formula	space group	method	formation energy [eV/atom]	observed
Li5Ag4	I4/mmm	r2SCAN	-0.2	-
HfTa5C4	C2/m	r2SCAN	-0.7	-
Tl2Nb3Se6	P-62m	r2SCAN	-0.9	-
ordered AgIn0.125Ga0.875SeS	P1	r2SCANh	-0.6	-
Gd11YAl20O48	F222	r2SCAN	-3.5	-
epsilon-Cu3Sn	Pmmn	r2SCAN	0.0	formation enthalpy = -32.8 kJ/mol (orthorhombic Cu3Ti type)
GdMn3V4O12	Im-3	HSE06	-2.6	-
Mg2Zr3O8	C2/m	r2SCAN	-3.3	-
HfNb3	Immm	r2SCAN	0.0	-
double perovskite Ba2LuSbO6	-	HSE06	-2.8	-
Cd2BeTe3	Cmc21	r2SCAN+rVV10	-0.5	-
Na2ZnSiO4	Pc	r2SCAN+rVV10	-2.4	-
trirutile LiNbWO6	-	HSE06	-2.4	-
Sr2Sc2(B2O5)(BO3)2	P-1	r2SCAN+rVV10	-3.2	-
InSbS2	Pm	r2SCAN+rVV10	-0.5	-
Ag16Sn7TaTe8S16	P1	r2SCAN+rVV10	-0.2	-
BiGeTe3	P-31m	HSE06	-0.2	-
PbGa24Si7C8N24	Cm	r2SCANh	-0.5	-
TiTaAlC	P-3m1	r2SCAN	-0.7	-
Ni2CuB	C2/m	r2SCAN	-0.2	-
Ba4HfO6	R-3c	r2SCAN+rVV10	-3.2	-
Ni8Sn	I4/mmm	r2SCAN	0.0	-
VS3	P21/m	r2SCAN+rVV10	-0.8	-
LiNi3O4	Pm-3m	r2SCAN+U	-1.3	-